Simulation summary

With r2SCAN, we obtain for CoP3Si3 [P2_1, monoclinic] (remark: signs depend on the cell's orientation) a piezoelectric coefficient d14 of -0.5 pC/N, a piezoelectric coefficient d16 of -0.3 pC/N, a piezoelectric coefficient d21 of 0.1 pC/N, a piezoelectric coefficient d22 of -0.2 pC/N, a piezoelectric coefficient d23 of 0.1 pC/N and a piezoelectric coefficient d25 of 0.2 pC/N.